DFT results

1. SnGe₂As₄ in #111, Ga incorporated on the Ge sublattice (Ga_Ge), 1 in 8: TM (remark: doubtful: it includes the strain energy of another functional's geometry) substitution energy -0.03 eV
2. ordered Ti₂ZnAl₀.₅Ga₂.₅ in #8: HSE06 volume 15.3 Å³ per atom
3. AgIn₅ intermetallic, film with its surfaces parallel to the (110) planes, about 9 Å thick, with Zn for the outermost In: r2SCAN computed band gap 0.00 eV
4. Ga3Al2N2Sb3 in Cm: PBEsol density of states within about 0.4 eV of the Fermi level 0.175 states/eV per atom
5. Ag₇In₆ intermetallic in #166, neutral In vacancy (V_In) (8-fold site), 26-atom cell, Ag-rich: r2SCAN (remark: doubtful) formation energy 0.51 eV
6. SiTe in C2: M06-SX computed band gap 0.81 eV; vs experimental value: SiTe (amorphous): optical gap = 1.24 eV (mobility edge to mobility edge transition, pump-probe reflectivity)
7. ordered ZrS₀.₄Se₁.₆ in #2, Sb incorporated on the S sublattice (Sb_S), 1 in 4: r2SCAN (remark: doubtful: it includes the strain energy of another functional's geometry) substitution energy 3.14 eV
8. GdP₅ (gadolinium phosphide) in #11, (001)-oriented surface, 10.4 Å film: HSE06 largest spin moment on one atom 6.970 μB
9. Ta2WMo2 in Fmm2, neutral Ta vacancy (next to 4 Mo and 4 Ta), 35-atom cell: r2SCAN+SOC density of states within about 0.4 eV of the Fermi level 0.648 states/eV per atom
10. MoCo3 in I4/mmm, Fe substituting for Co (site 1 of 2), 4.17% Fe: PBEsol density of states within about 0.4 eV of the Fermi level 1.135 states/eV per atom, spin polarisation near the Fermi level -14.15 %, net spin moment of the cell 13.67 μB, largest spin moment on one atom 1.758 μB
11. SrY2Sn9 in P4/mmm, neutral Sn vacancy (site 4 of 4), 24-atom cell: r2SCAN density of states within about 0.4 eV of the Fermi level 0.448 states/eV per atom
12. Sc3InHf2N6 in Pm, neutral Sc-on-Hf antisite (site 1 of 2), 24-atom cell: r2SCAN+D3(BJ) density of states within about 0.4 eV of the Fermi level 0.162 states/eV per atom